Simulation summary

rubidium calcium gold sulfide (RbCaAuS2) in Cmme by DFT (r2SCAN) -> hole mass (harmonic mean over directions) 1.334 m_e
beryllium telluride (BeTe) in P42/mnm, -1% strain applied along the [110] axis by AM05 -> mean electronic relative permittivity 7.046, long-wavelength refractive index (mean over directions) 2.655 [experimental value: unstrained BeTe (F-43m): refractive index 2.65 (at 589 nm); unstrained BeTe (zinc blende, F-43m): electronic permittivity 7 (298 K, infrared reflection)]
3R-MoS2, -0.8% equibiaxial strain in (0001) by rev-vdW-DF2 -> lattice constant a 3.148 Å, lattice constant c 18.54 Å, density 5.011 g/cm³, mean distance to the nearest neighbour 2.407 Å, shortest distance from S to its first shell of neighbours 2.406 Å, longest distance from S to its first shell of neighbours 2.407 Å [experimental value: unstrained MoS2 (3R, R3m): density 5.0098 g/cm³ (single crystal); unstrained MoS2 (3R-MoS2 type, R3m): a = 3.166 Å]
Fe2IKO6 in R3 by hybrid DFT (HSE06) -> net moment 0.00 μB per atom
HfVSn intermetallic in I4/mmm by r2SCAN+SOC -> density of states within about 0.2 eV of the Fermi level 0.560 states/eV per atom
barium mercury phosphide (Ba2HgP2) in I4/mmm by PBEsol+D3 -> volume 33.5 Å³ per atom
barium silver gold fluoride (BaAgAuF6) in C2, [001]–[010] shear strain: +4.5% by vdW-DF3-opt1 -> energy relative to the unstrained cell 0.204 meV/atom, shear stress 0.094 GPa
Cd2S2Se2Sn in Fmm2 by PET-OMat-S (machine-learned potential) -> bulk modulus 24 GPa
scandium nitride (Sc3N2) in P-3m1, +0.5% equibiaxial strain in (0001) by DFT-PBEsol (remark: without LO-TO splitting) -> top optical phonon 536 cm⁻¹
Mg3Au2Cu intermetallic in Cmmm by hybrid DFT (HSE06) (remark: without LO-TO splitting) -> top optical phonon 273 cm⁻¹
AlB2Ga2Sb5 in Cm by DFT (r2SCAN) -> volume 24.3 Å³ per atom
CdPtNiZn in I-4m2 by LDA (VWN) -> density of states within about 0.2 eV of the Fermi level 0.334 states/eV per atom, mean Fermi velocity 7.771 10⁵ m/s
As4Ba3P2Sr3 in P-62m by DFT (r2SCAN) -> computed smallest direct gap 0.921 eV
lithium scandium telluride (LiScTe2) in R-3m by hybrid DFT (HSE06) -> computed smallest direct gap 2.085 eV, hole mass (harmonic mean over directions) 0.298 m_e
ordered BeZnS1.75Se0.25 in P3m1 by DD-RSH-CAM -> computed band gap 4.45 eV
molybdenum phosphide (MoP) in P63/mmc by DFT (r2SCAN) -> density 7.297 g/cm³, mean distance to the nearest neighbour 2.450 Å, lattice constant a 3.237 Å, lattice constant c 12.73 Å, mean distance from the P site to its 6 nearest neighbours 2.455 Å [experimental value: MoP (hexagonal, P-6m2): density 7.34 g/cm³ (298 K)]
BGaAl3As5 in Imm2 by GFN1-xTB (tight binding) -> bulk modulus 76 GPa
FeSi in Pm-3m by DFT-PBEsol -> energy of formation -0.64 eV per atom [experimental value: FeSi (P213): formation enthalpy -78.9 kJ/mol (298 K)]
F2O6P2Te in P-3, +1% equibiaxial strain in (0001) by rVV10 (remark: without LO-TO splitting) -> top optical phonon 999 cm⁻¹
titanium nitride (Ti6N) in P-31m, (0001)-plane biaxial strain: +1.5%, cell clamped out of plane by hybrid DFT (HSE06) -> lowest optical phonon at the zone centre (negative if imaginary) 175.2 cm⁻¹
potassium silver hafnium selenide (KAg3HfSe4) in P-43m by DFT (r2SCAN) -> mean electron mass 0.29 electron masses
ordered Cd1.5Zn0.5CuO3 in C2 by DFT-PBEsol -> volume 16.6 Å³ per atom
MgSc3Ag2 intermetallic in P4/mmm, keeping the MgSc3Pd2 lattice by DFT (r2SCAN) -> mean distance to the nearest neighbour 2.906 Å, mean distance from the Ag site to its 14 nearest neighbours 3.113 Å
ordered Sr0.5Ca0.5O in R-3m by AM05 (remark: without LO-TO splitting) -> top optical phonon 447 cm⁻¹